Simulation summary

Q: What does r2SCAN give for Rb2U3O8(TeO3)2 [P-1]?
A: The total magnetic moment per atom is 0.00 μB/atom.

Q: What does r2SCAN give for TeSeO$_{4}$ (010) [Ima2]?
A: The surface energy is 0.42 J/m².